r²SCAN predicts that Sc₅As₃ [Pnma, orthorhombic] has an enthalpy of formation of -1.24 eV/atom.
r²SCAN predicts that CaZnSi2P4 [I-4] has a net spin moment of 0.00 Bohr magnetons per atom.